CrFePt2 [I-4m2] by DFT-r2SCAN → NN Cr–Pt separation 2.69 Å, NN Fe–Pt separation 2.69 Å
Mg2CuGe2 [C2/m] by DFT-r2SCAN → NN Cu–Ge separation 2.39 Å, NN Mg–Ge separation 2.80 Å
Zr4Nb2C3As3 [C2/c] by DFT-r2SCAN → NN Nb–C separation 2.26 Å, NN Zr–C separation 2.35 Å, NN Nb–As separation 2.71 Å
Ti3GaO [Cmcm] by DFT-r2SCAN → NN Ti–O separation 2.10 Å, NN Ti–Ga separation 2.64 Å